First-principles data

amorphous InGaZnO4 of low density (5.24 g/cm³), O atom (bonded to 3 In and 1 Zn; 3.11 Å from the defect) at an O vacancy holding two H (charge 0; as two H on metals; the missing O was bonded to 2 Ga and 1 Zn; nearest metals Ga at 1.9 Å, Zn at 2.1 Å, Ga at 2.2 Å, In at 3.4 Å and Ga at 3.7 Å) / r2SCAN (remark: not checked against measurements; a learned potential made the glass; with the core hole its sign may differ) / O 1s XPS binding energy shift (initial-state approximation) referenced to the mean of all O sites in the defect-free film: -0.09 eV / initial-state O 1s core-level shift (CLS) from the same atom's binding energy in the pristine structure: 0.04 eV
non-crystalline In-Ga oxide of metal composition In:Ga = 1:1, O atom (bonded to 1 In and 2 Ga; 3.04 Å from the defect) at an O vacancy (charge 0; the missing O was bonded to 1 In and 2 Ga; nearest metals Ga at 1.6 Å, In at 1.6 Å, Ga at 2.7 Å, Ga at 3.0 Å and In at 3.2 Å) / r2SCAN (remark: not checked against measurements; a learned potential made the glass; with the core hole its sign may differ) / O 1s XPS binding energy shift (initial-state approximation) referenced to the mean of all O sites in the defect-free film: 0.12 eV / initial-state O 1s core-level shift (CLS) from the same atom's binding energy in the pristine structure: -0.04 eV